With transition-state theory on optB88-vdW//r2SCAN+rVV10, we obtain for the reaction [C4H7O]* + Hf(NMe2)4 → NMe2* + [C4H7O]Hf(NMe2)3* (Hf(NMe2)4 = tetrakis(dimethylamido)hafnium) at a full inhibitor layer of butanal (bound by butanal → C4H7O* + ½ H2; 4.0 per nm²), less one molecule per cell, on W (110), bare (1.48 nm² cell, gas at 10 Pa) (remark: not checked against measurements; the product can fall back, so it assumes a further step that takes 1 s; with estimated vibrations) a log10 of the net rate per site in s⁻¹, ignoring competing reactions (150 °C) of -10.4, a log10 of the net rate per site in s⁻¹, ignoring competing reactions (250 °C) of -10.3 and a log10 of the net rate per site in s⁻¹, ignoring competing reactions (350 °C) of -11.7.
Calculations on an ordered monolayer of the thiol C11H25NS (R-SH → RS* + ½ H2, R = 11-aminoundecyl) on bare (111)-oriented gold surface (3.92 molecules per nm², 2 per cell) with r2SCAN+rVV10 on rev-vdW-DF2 geometries (remark: not checked against measurements; without the metal adatoms that real thiolates bind; without the herringbone reconstruction) yield a reaction energy per molecule (from the uncoated surface and the gas, negative if favourable) of -1.62 eV.
Calculations on a Zn atom (bonded to 4 O; 3.41 Å from the defect) at an O vacancy holding one H (charge +1; as H on metal; the missing O was bonded to 1 In and 3 Zn; nearest metals Zn at 2.0 Å, In at 2.1 Å, Zn at 2.4 Å, Zn at 2.5 Å and Zn at 3.4 Å) in amorphous phase of In-Ga-Zn-O with 3:1:2 cation stoichiometry with DFT (r2SCAN) (remark: such values missed their lab check; a learned potential made the glass) yield a quadrupole coupling C_Q of ⁶⁷Zn of 25.9 MHz and a field-gradient asymmetry η of 0.29.
Calculations on the splitting of adsorbed cyclo[CH(SiH$_3$)CHCHCHCH] into surface-bound Cp and SiH$_3$ fragments on the PtSi(011) slab terminated by silicon (cell edges b < a < c) with harmonic transition-state theory on RPBE//rev-vdW-DF2 yield a log10 of the forward rate constant in s⁻¹ (200 °C) of -2.6, a log10 of the forward rate constant in s⁻¹ (300 °C) of 0.2, a log10 of the forward rate constant in s⁻¹ (400 °C) of 2.2, a log10 of the backward rate constant in s⁻¹ (300 °C, per site at unit coverages) of -1.8 and a log10 of the reaction probability per collision from the gas (300 °C) of -10.5.